Simulation summary

## InGaZnO4 in a low-density amorphous state at 4.75 g/cm³, O atom (bonded to 2 In and 1 Zn; to 2 In and 2 Zn without the defect; 2.31 Å from the defect) at an O vacancy (charge +2; the missing O was bonded to 2 In and 1 Ga; nearest metals In at 2.1 Å, In at 2.3 Å, Ga at 2.7 Å, Ga at 3.3 Å and Ga at 3.9 Å)
r²SCAN results
remark: such values missed their lab check; a learned potential made the glass
quadrupole coupling C_Q of ¹⁷O: 3.96 MHz
field-gradient asymmetry η: 0.69